DFT results

When rhombohedral BaMg(SeO4)2 (R-3, no. 148) is calculated with r2SCAN shifted to the HSE06 gap, the refractive index at long wavelengths is 1.73, the electronic permittivity is 3.01, the refractive index at 589 nm is 1.75, the birefringence at long wavelengths is 0.048, the birefringence at 589 nm is 0.051 and the Abbe number is 57.
When monoclinic Cs4AsH (C2/c, no. 15) is calculated with r2SCAN+rVV10 shifted to the HSE06 gap, the refractive index at long wavelengths is 2.51, the electronic permittivity is 6.28, the refractive index at 589 nm is 2.77, the birefringence at long wavelengths is 0.107, the birefringence at 589 nm is 0.093 and the onset of direct absorption at 1 per μm is 1.46 eV.
We ran r2SCAN+rVV10 shifted to the HSE06 gap on cubic Cs2KPuI6 (Fm-3m, no. 225) and found that its refractive index at long wavelengths is 1.74, its electronic permittivity is 3.02, its refractive index at 589 nm is 1.77, its Abbe number is 30, its onset of direct absorption at 1 per μm is 4.16 eV and its calculated onset above band gap is 1.06 eV.
When Cs4PbSn3Cl12 (Im-3m) is calculated with r2SCAN shifted to the HSE06 gap+SOC, the refractive index at long wavelengths is 2.20, the electronic permittivity is 4.85, the refractive index at 589 nm is 2.31, the onset of direct absorption at 1 per μm is 0.96 eV, the calculated onset above band gap is 0.12 eV and the onset of direct absorption at 10 per μm is 2.26 eV.
We ran r2SCAN shifted to the HSE06 gap on Ag3TaF8 (C2/c) and found that its refractive index at long wavelengths is 1.68, its electronic permittivity is 2.83, its refractive index at 589 nm is 1.70, its birefringence at long wavelengths is 0.017, its birefringence at 589 nm is 0.018 and its Abbe number is 48.
We ran r2SCAN+rVV10 shifted to the HSE06 gap on monoclinic C12H15BrN2O2 (P21/m, no. 11) and found that its refractive index at long wavelengths is 1.75, its electronic permittivity is 3.07, its refractive index at 589 nm is 1.79, its birefringence at long wavelengths is 0.271, its birefringence at 589 nm is 0.309 and its Abbe number is 30.
We ran r2SCAN+U shifted to the HSE06 gap on Tl2NiPdCl6 (Fm-3m) and found that its refractive index at long wavelengths is 2.26, its electronic permittivity is 5.10, its refractive index at 589 nm is 2.47, its onset of direct absorption at 1 per μm is 2.37 eV, its calculated onset above band gap is 0.75 eV and its onset of direct absorption at 10 per μm is 3.00 eV.
When orthorhombic CaAlF5 (calcium pentafluoroaluminate) (P212121, no. 19) is calculated with r2SCAN shifted to the HSE06 gap, the refractive index at long wavelengths is 1.42, the electronic permittivity is 2.02, the refractive index at 589 nm is 1.42, the birefringence at long wavelengths is 0.003, the birefringence at 589 nm is 0.003 and the Abbe number is 120.
We ran r2SCAN shifted to the HSE06 gap on orthorhombic NiC2N4H2 (nickel(II) bis(hydrogencyanamide)) (Pnnm, no. 58) and found that its refractive index at long wavelengths is 1.88, its electronic permittivity is 3.53, its refractive index at 589 nm is 1.92, its birefringence at long wavelengths is 0.430, its birefringence at 589 nm is 0.455 and its Abbe number is 28.
When tetragonal Mg2CdZnS4 (I-42m, no. 121) is calculated with r2SCAN shifted to the HSE06 gap, the refractive index at long wavelengths is 2.12, the electronic permittivity is 4.51, the refractive index at 589 nm is 2.20, the birefringence at long wavelengths is 0.014, the birefringence at 589 nm is 0.018 and the Abbe number is 19.
When monoclinic Na4SnGe2S6 (C2, no. 5) is calculated with r2SCAN shifted to the HSE06 gap, the refractive index at long wavelengths is 2.34, the electronic permittivity is 5.49, the refractive index at 589 nm is 2.54, the birefringence at long wavelengths is 0.095, the birefringence at 589 nm is 0.206 and the Abbe number is 6.8.
We ran r2SCAN+rVV10 shifted to the HSE06 gap on rhombohedral Na4AgBr5 (R-3m, no. 166) and found that its refractive index at long wavelengths is 1.78, its electronic permittivity is 3.15, its refractive index at 589 nm is 1.81, its birefringence at long wavelengths is 0.008, its birefringence at 589 nm is 0.010 and its Abbe number is 33.
We ran r2SCAN+rVV10 shifted to the HSE06 gap on hexagonal Rb2Te (dirubidium telluride) (P63/mmc, no. 194) and found that its refractive index at long wavelengths is 2.06, its electronic permittivity is 4.23, its refractive index at 589 nm is 2.21, its birefringence at long wavelengths is 0.053, its birefringence at 589 nm is 0.053 and its onset of direct absorption at 1 per μm is 2.80 eV.
We ran r2SCAN shifted to the HSE06 gap on monoclinic Eu2Te4O11 (C2/c, no. 15) and found that its refractive index at long wavelengths is 2.08, its electronic permittivity is 4.31, its refractive index at 589 nm is 2.21, its birefringence at long wavelengths is 0.166, its birefringence at 589 nm is 0.168 and its onset of direct absorption at 1 per μm is 2.62 eV.
We ran r2SCAN shifted to the HSE06 gap on rhombohedral GdCuO3 (R-3c, no. 167) and found that its refractive index at long wavelengths is 3.09, its electronic permittivity is 9.53, its refractive index at 589 nm is 4.02, its birefringence at long wavelengths is 0.117, its birefringence at 589 nm is 0.232 and its onset of direct absorption at 1 per μm is 2.36 eV.
We ran r2SCAN+rVV10 shifted to the HSE06 gap on orthorhombic KNbO(SeO3)2 (Cmc21, no. 36) and found that its refractive index at long wavelengths is 1.98, its electronic permittivity is 3.93, its refractive index at 589 nm is 2.04, its birefringence at long wavelengths is 0.190, its birefringence at 589 nm is 0.208 and its Abbe number is 25.